Simulation summary

crystal  space group  system  functional  remark  result
MoIr2Co  #139  -  HSE06  doubtful: it includes the strain energy of another functional's geometry  formation energy per atom -0.29 eV/atom
Sc3Ir2Ga4  -  thin (001)-oriented layer, around 14 Å in thickness, indices relative to the ordered structure's axes  v2-sregTM  -  calculated band gap 0.00 eV